Calculated properties

RPBE//r²SCAN+rVV10 gives the etch step *NbBr2 + *Br → NbBr3(g) (the Nb is an adatom, and takes Br from the terrace) on Nb(110) with 0.8×10¹⁴ Br/cm² on its terrace (in-plane supercell area: 1.23 nm2) (remark: not checked against measurements) a reaction energy to the adsorbed products, before desorption of 0.44 eV.
optB88-vdW//rev-vdW-DF2 gives NH<sub>3</sub>* + O* -> NH<sub>2</sub>* + OH* on Al/Ru-terminated RuAl (110) (remark: not checked against measurements) a reaction energy at infinite separation of the adsorbed species of 0.42 eV.
optB88-vdW//rev-vdW-DF2 predicts that Ti(C<sub>6</sub>H<sub>6</sub>)<sub>2</sub>(ads) → Ti(C<sub>6</sub>H<sub>6</sub>)(ads) + C<sub>6</sub>H<sub>6</sub>(ads) on mixed-terminated (N/Ti) TiN(100) (remark: this method puts whole depositions too far uphill) has a reaction energy at infinite separation of the adsorbed species of 0.05 eV.
RPBE//rev-vdW-DF2 gives the reaction dmap* → CH3N(CH3)CH2C(CH3)O* + H* on Al/Cu-terminated η2-CuAl(001) (axes b < c < a) (dmap: 1-dimethylamino-2-propoxide) (remark: not checked against measurements) a reaction energy at infinite separation of the adsorbed species of 0.37 eV.
r²SCAN on r²SCAN+rVV10 geometries predicts that the reaction Al-N + CH3OH → Al-OCH3 + H-N of one molecule with one Al-N bond in amorphous AlN (lowest found in a search over such bonds) (remark: the same calculation in r2SCAN+rVV10 missed its lab check on reaction energies; a learned potential made the glass; the search is unsure in glasses with a metal) has a ΔE<sub>rxn</sub> (vs. free molecule + empty glass, negative = favourable) of 1.51 eV.
HSE06-D3(BJ)//r²SCAN+rVV10 gives the etch step *GeF + HF(g) → *GeF-F + H (on 1 O) (HF splitting its H-F bond; once the site has reacted with 1 HF) on bare rutile GeO2(110) (1.07 nm² cell) (remark: not checked against measurements; other bonds change too; sensitive to the slab's thickness) a reaction energy from separated reactants to product of 0.40 eV.
RPBE//rev-vdW-DF2 gives the reaction Ir(EtCp)(cod)* + O* → Ir(cod)* + cyclo[C(CH2CH3)(O)CHCHCHCH]* on Ir(100) (cod: 1,5-cyclooctadiene) (remark: this method puts whole depositions too far uphill) a reaction energy at infinite separation of the adsorbed species of -2.67 eV.
RPBE//rev-vdW-DF2 predicts that the reaction SiH3CH3* → CH3* + SiH3* on Ru/Si-terminated CsCl-type RuSi(110) precovered with 8.2 CH3 per nm² (periodic surface cell of 0.97 square nanometres) (remark: not checked against measurements; the surface itself rearranges; the layer rearranges into a higher form than its reference, and a lower one may exist) has a reaction energy at infinite separation of the adsorbed species of 1.56 eV.
r²SCAN+rVV10 predicts that the reaction Hf-N + H2 → Hf-H + H-N of one molecule with one Hf-N bond in Hf<sub>2</sub>Si<sub>2</sub>O<sub>5</sub>N<sub>2</sub> in the amorphous state (one site selected for low TS energy, d(Hf–N) = 2.01 Å, attacked Hf with 3 O and 2 N neighbors, leaving N with 4 Hf, ∠Hf–N–Hf = 96°, 103°, 151° from the attacked bond) (remark: this method missed its lab check on reaction energies; a learned potential made the glass; other bonds change too; the search is unsure in glasses with a metal; the attacked bond doesn't fully break) has a ΔE<sub>rxn</sub> (vs. free molecule + empty glass, negative = favourable) of -0.27 eV.
rev-vdW-DF2//r²SCAN+rVV10 predicts that the etch step (*Ge)(*Si)(*SiF)GeF + F2(g) → (*Ge)(*SiF)GeF2 + *SiF (F2 breaking the Ge-Si back bond) on F-covered Si<sub>0.5</sub>Ge<sub>0.5</sub>(100) surface (2×1, 1 F on each dimer atom) (reacting Ge with initial Ge–F 1.75 Å, Ge–Si 2.40 and 2.47 Å and Ge–Ge 2.44 Å, 2.40 Å bond cleaved, 1.22 nm² supercell) (remark: not checked against measurements; one random arrangement of the alloy) has a reaction energy from separated reactants to product of -6.11 eV.
optB88-vdW//rev-vdW-DF2 predicts that the reaction CCHCHCHCCHCHC* + O* → CCHCHCCCHCHC* + OH* on the Pt(111) surface (remark: not checked against measurements) has a reaction energy at infinite separation of the adsorbed species of -0.07 eV.
rev-vdW-DF2 predicts that Mo(CO)4* dissociating to Mo(CO)3* + CO* on Mo/Si-terminated tetragonal MoSi2 (110) (remark: this method puts whole depositions too far uphill; a ligand is bound by another atom than usual) has a reaction energy at infinite separation of the adsorbed species of -0.03 eV.